formula & case & method & remark & nuclear quadrupole coupling constant C_Q of ¹⁷O [MHz] \\
\hline
a-InGaZnO4 & O atom (bonded to 2 Ga and 1 Zn at 1.85 to 1.95 Å) (the higher in coupling of 2 such), no defects, quench #8 & LAK on r²SCAN geometries & such values missed their lab check; a learned potential made the glass & 4.58 \\